Formula; Symmetry; Method; Optical permittivity ε_opt; Frequency of the lowest-lying optical mode [1/cm]; Highest zone-centre vibrational frequency including the LO shift [1/cm]
Na2Al2O(BO3)2; P-31c, No. 163; r²SCAN; 2.39; -67; 1413